DFT results

Within LDA, ordered HgS0.6Se0.4 (R3m) is found to have a c44 of 12.94 GPa, an isotropic Poisson ratio (VRH) of 0.386, a speed of sound (longitudinal, polycrystalline) of 3.194 km/s, a transverse sound velocity vt of the polycrystalline aggregate of 1.376 km/s and a θD from the mean sound velocity of 156.1 K.